Calculated properties

Bi3O4Se2Y (space group Amm2)
functional: SevenNet-l3i5 (machine-learned potential)
bulk elastic modulus: 73 GPa

Hg2NbF6 (space group P-31m), neutral F vacancy, 27-atom cell
functional: DFT (r2SCAN)
avg. 1NN radial relaxation around the defect (+ outward, − inward): 0.796 angstrom
maximum displacement of a host atom from its unrelaxed position: 1.141 angstrom